DFT results

crystal & symmetry & functional & formation energy [eV/atom] \\
\hline
rhombohedral Zr$_{19}$N$_{20}$ & R3m & DFT-r2SCAN & -1.92 \\
monoclinic LiCuZnGeS$_{4}$ & Pc & DFT-HSE06 & -0.80 \\